Simulation summary

Calculations on TaIr2Ni (P4/mmm) with PET-OMat-S (machine-learned potential) (remark: without LO-TO splitting) yield a highest zone-center phonon of 200 cm-1.